First-principles data

According to harmonic transition-state theory on RPBE//rev-vdW-DF2, the reaction CH3OH* → CH2OH* + H* on Mo(110) precovered with 10.7 F per nm² (1.12 nm² cell) (remark: the layer rearranges into a lower form than its reference; the layer has a lower arrangement that the search missed; the barrier may be too high, as the path starts above the reactants' lowest state; counts from the reactant's rearranged layer; the top may be too high, as its layer is in a higher form than the reactant's) has a log10 of the forward rate constant in s⁻¹ at 200 °C of -0.1, a log10 of the forward rate constant in s⁻¹ at 300 °C of 2.1 and a log10 of the forward rate constant in s⁻¹ at 400 °C of 3.7.
At the harmonic transition-state theory on optB88-vdW//rev-vdW-DF2 level, the reaction Al(dmap)(CH3)* → Al(dmap)* + CH3* on Al-terminated θ-CuAl2(001) (dmap: 1-dimethylamino-2-propoxide) (remark: the same calculation in rev-vdW-DF2 missed its lab check on barriers) shows a log10 of the forward rate constant in s⁻¹ at 200 °C of 6.1, a log10 of the forward rate constant in s⁻¹ at 300 °C of 7.1, a log10 of the forward rate constant in s⁻¹ at 400 °C of 7.9 and a log10 of the backward rate constant in site⁻¹ s⁻¹ at 300 °C and unit coverages of 9.2.
At the harmonic transition-state theory on r2SCAN+rVV10//rev-vdW-DF2 level, the reaction WBr5* + SiH3* → WBr4* + SiH3Br* on the Si-terminated tetragonal WSi2(112) surface (remark: the same calculation in rev-vdW-DF2 missed its lab check on barriers; further bonds break past the saddle) shows a base-10 logarithm of the per-site forward rate constant in s⁻¹ at 200 °C and unit coverages of 3.1, a base-10 logarithm of the per-site forward rate constant in s⁻¹ at 300 °C and unit coverages of 5.1 and a base-10 logarithm of the per-site forward rate constant in s⁻¹ at 400 °C and unit coverages of 6.5.
At the harmonic transition-state theory on RPBE//rev-vdW-DF2 level, the splitting of adsorbed N$_2$ into 2 adsorbed nitrogen atoms on the silicon-terminated (112) face of tetragonal MoSi$_2$ already carrying 9.7 nitrogen atoms per square nanometer (surface cell area 1.24 nm²) (remark: the surface itself rearranges; the layer has a lower arrangement that the search missed; may include a further rebuilding of the surface; the reactant is unbound in this method, so this means little) shows a log10 of the forward rate constant in s⁻¹ at 200 °C of -7.4, a log10 of the forward rate constant in s⁻¹ at 300 °C of -4.6 and a log10 of the forward rate constant in s⁻¹ at 400 °C of -2.6.